First-principles data

When silver tricyanomethanide (AgC4N3) in Ima2, no. 46 is calculated with r2SCAN+rVV10, the compression modulus is 29 GPa.